Crystal & System & Method & Remark & Total electron ionization cross section at 70 eV [Å²] & Total electron ionization cross section at 100 eV [Å²] & Total electron ionization cross section at 200 eV [Å²] & Total electron ionization cross section at 500 eV [Å²] & Total electron ionization cross section at 1000 eV [Å²] \\
\hline
gaseous MgCpPh & name: (cyclopentadienyl)(phenyl)magnesium & binary-encounter-Bethe (BEB) theory on Hartree-Fock orbitals with an ωB97M-V threshold & not checked against measurements & 26.2 & 25.2 & 19.7 & 11.4 & 6.89 \\